hexagonal MoN2W [P-6m2], strained +5.4% in shear between [11-20] and [0001] by PET-MAD-S 1.6 (machine-learned potential) → energy difference ΔE with respect to the unstrained lattice 22.62 meV atom⁻¹, tangential stress 13.67 GPa
Pb2ZrGeO6 [Amm2], -2.4% biaxial strain in the (100) plane by GGA-PBEsol → energy difference ΔE with respect to the unstrained lattice 7.310 meV atom⁻¹, half-trace of the in-plane stress tensor (compression negative) -3.503 GPa
alpha-KHF2 [I4/mcm], -1.5% uniaxial strain along [110] by DFT-LDA → energy difference ΔE with respect to the unstrained lattice 0.601 meV atom⁻¹, uniaxial stress (+ tensile, − compressive) -1.046 GPa
monoclinic HfMg4O8Si [C2/m], +2% strain applied along the [010] axis by PET-OMAD-S (machine-learned potential) → energy difference ΔE with respect to the unstrained lattice 1.914 meV atom⁻¹, uniaxial stress (+ tensile, − compressive) 2.691 GPa
orthorhombic AgCu2Ni3Sn2 [Pmm2], (001) in-plane biaxial strain of +3.6%, no out-of-plane cell relaxation by PET-OMat-S (machine-learned potential) → energy difference ΔE with respect to the unstrained lattice 28.70 meV atom⁻¹, half-trace of the in-plane stress tensor (compression negative) 8.045 GPa
wurtzite magnesium telluride, -1% (0001) biaxial strain by PET-OMat-S (machine-learned potential) → energy difference ΔE with respect to the unstrained lattice 1.348 meV atom⁻¹, half-trace of the in-plane stress tensor (compression negative) -0.632 GPa
C15 Laves phase BaPd2, +1.6% (001) biaxial strain by r2SCAN meta-GGA → energy difference ΔE with respect to the unstrained lattice 2.518 meV atom⁻¹, half-trace of the in-plane stress tensor (compression negative) 1.253 GPa
tetragonal O6Pb2SnTi [P4mm], -1.2% strain applied along the [110] axis by PET-MAD-S 1.6 (machine-learned potential) → energy difference ΔE with respect to the unstrained lattice 1.176 meV atom⁻¹, uniaxial stress (+ tensile, − compressive) -2.342 GPa
Cd2In3GaO8 [R-3m], -0.8% biaxial strain in the (0001) plane by GGA-PBE → energy difference ΔE with respect to the unstrained lattice 1.738 meV atom⁻¹, half-trace of the in-plane stress tensor (compression negative) -1.979 GPa
monoclinic Cd2Hg3S3Te3Zn [Cm], +1% (001) biaxial strain by PET-OMat-S (machine-learned potential) → energy difference ΔE with respect to the unstrained lattice 1.424 meV atom⁻¹, half-trace of the in-plane stress tensor (compression negative) 0.745 GPa
HfSnSeS3, sheet, +2% uniaxial strain along a shortest lattice vector, other dimensions held by GGA-PBEsol → energy difference ΔE with respect to the unstrained lattice 3.013 meV atom⁻¹, uniaxial stress as force per unit width (positive for tension) 1.142 N/m
natrite (disodium carbonate), +3% (001) biaxial strain by PET-OMAD-S (machine-learned potential) → energy difference ΔE with respect to the unstrained lattice 6.926 meV atom⁻¹, half-trace of the in-plane stress tensor (compression negative) 3.095 GPa
MgGeO3 [Cm], +1.5% shear strain between [010] and [100] by rigid-ion Morse (force field) → energy difference ΔE with respect to the unstrained lattice 0.544 meV atom⁻¹, tangential stress 1.065 GPa
rhombohedral IrMo3O8 [R-3], -2.4% (0001) biaxial strain by GGA-PBE (remark: doubtful) → energy difference ΔE with respect to the unstrained lattice 20.16 meV atom⁻¹
InAlAsSb [Pmm2], +2.4% biaxial strain in the (001) plane, other dimensions held by PET-MAD-S 1.6 (machine-learned potential) → energy difference ΔE with respect to the unstrained lattice 11.65 meV atom⁻¹, half-trace of the in-plane stress tensor (compression negative) 2.586 GPa
8H-carborundum [P63mc], +2% (0001) biaxial strain by PET-OMAD-S (machine-learned potential) → energy difference ΔE with respect to the unstrained lattice 14.05 meV atom⁻¹, half-trace of the in-plane stress tensor (compression negative) 10.48 GPa